Simulation summary

| Compound | Space group | Case | Theory | Remark | Result |
|---|---|---|---|---|---|
| the reaction Ru(CH2C(CH)CH2)* → Ru* + CH2C(CH)CH2* on Ru(10-15) | - | - | harmonic transition-state theory on rev-vdW-DF2 | this method missed its lab check on barriers; the barrier may be too low, as DFT didn't follow the whole path | log10 of the forward rate constant in s⁻¹ (200 °C) 7.7; log10 of the forward rate constant in s⁻¹ (300 °C) 8.6; log10 of the forward rate constant in s⁻¹ (400 °C) 9.3; log10 of the backward rate constant in s⁻¹ (300 °C, per site at unit coverages) 6.2 |
| a-InGaZnO (In:Ga:Zn = 3:1:1) | - | In atom (bonded to 5 O; 3.55 Å from the defect) at interstitial H (charge -1; as H on metal; nearest metals Ga at 1.6 Å, Ga at 2.1 Å, Ga at 3.1 Å, In at 3.2 Å and In at 3.2 Å) | r²SCAN | not checked against measurements; a learned potential made the glass; usually not the lowest form at this charge; without the cell's charged background, about 0.2 eV higher per unit of positive charge; with the core hole its sign may differ | initial-state In 1s binding-energy shift (relative to its element's mean in the defect-free film) 0.02 eV; initial-state In 1s binding-energy shift (relative to the same atom without the defect) -0.07 eV |
| Al(CH3CH(CH2)CH3)F2 adspecies on the (110) surface of Al/Ni-terminated NiAl | - | - | detailed balance with unit sticking on RPBE//rev-vdW-DF2 | the same calculation in rev-vdW-DF2 missed its lab check on binding energies | log10 of the desorption rate constant in s⁻¹ (200 °C) 9.4; log10 of the desorption rate constant in s⁻¹ (300 °C) 10.9; log10 of the desorption rate constant in s⁻¹ (400 °C) 12.0 |
| gas-phase oxidative addition Ru(PhEt) + NH3 → RuH(PhEt)(NH2) | - | PhEt: ethylbenzene | PW6B95-D3(BJ)//ωB97X-D3(BJ) (ωB97X-V for some structures) | the same calculation in ωB97M-V missed its lab check on activation energies | activation enthalpy at 298 K (from separated reactants, triplet path) 14.1 kJ/mol |
| tantalum nitride | P-6m2 | free-standing (0001) nanofilm (thickness 0.72 nm), 5 atomic layers thick, Ta-terminated top and bottom, top side covered with 6.7 ordered Cl adatoms per nm² | PBEsol on rescaled r²SCAN geometries | a slightly lower magnetic state may exist | density of states at the Fermi level (per atom of the conductor) 0.364 states/(eV atom) |
| amorphous indium gallium zinc oxide (In:Ga:Zn = 1:3:6 in atomic ratio) with interstitial oxygen | - | at a site where it rests at charge 0 as a peroxide ion, with O bonded to Ga at 1.92 Å, Zn at 2.02 Å, and O bonded to Zn at 2.05 Å, Zn at 2.06 Å, In at 2.65 Å | r²SCAN | a learned potential made the glass; not checked against measurements, and a related check on crystals missed; a single hole may be bound too weakly; one site in one model | effective correlation energy U 0.08 eV |
| gaseous Mo(CO)2(NH3)⁻ | - | doublet, anion of: amminedicarbonylmolybdenum | ωB97M-V//ωB97X-D3(BJ) | - | electronic energy of the quartet relative to the doublet 0.23 eV |
| (0001) surface of β-Si3N4 bearing 6.0 Si-H bonds and 6.0 NH groups per square nanometer | - | reaction N-H* + HfCl4 → N-HfCl3* + HCl, A = 1.50 nm² per cell | ωB97M-V//r²SCAN+rVV10 | r2SCAN+rVV10 missed its lab check on barriers; a lower path may exist | activation barrier (from the adsorbed state) 2.27 eV; transition-state energy (relative to the separated reactants) 1.54 eV |